formula  case  functional  remark  result
Sm-substituted m-phase ZrO<sub>2</sub> (P21/c) with a Sm cation fraction of 18.8% and a compensating O-vacancy fraction of 4.69%  σ = 0, single SQS configuration, Zr<sub>26</sub>Sm<sub>6</sub>O<sub>61</sub>  r²SCAN+rVV10  -  mean Born effective charge of Sm 4.03 e; mean Born effective charge of Zr 5.21 e; mean Born effective charge of O -2.62 e
tetragonal (P42/nmc) HfO2 with Sm on 18.8% of the cation sites and compensating vacancies on 4.69% of the O sites  stress-free, one quasi-random Hf26Sm6O61 cell  r²SCAN+rVV10  the tetragonal cell is distorted, and is tetragonal only on average; the cell is held, and may deform if free; nearer to cubic than to tetragonal  mean Born effective charge of Sm 4.07 e; mean Born effective charge of Hf 5.22 e; mean Born effective charge of O -2.63 e